Simulation summary

compound  space group  theory  remark  ΔH_mix relative to V₅PtC₂ (Immm) and Mn₅PtC₂ (Immm) [meV per atom]
MnV4PtC2  Immm  r²SCAN  doubtful: the cell and its end members may not have kept one structure  -40.10
Mn3V2PtC2  Cm  GGA-PBEsol  doubtful: the cell and its end members may not have kept one structure  -47.14